First-principles data

When SrCsF3 [R-3, no. 148] is calculated with r2SCAN, the calculated E_gap is 6.60 eV.